Simulation summary

YbB6 (space group Pm-3m), (110) surface, 5.8 Å film by PBEsol => E_surf 3.2 J/m²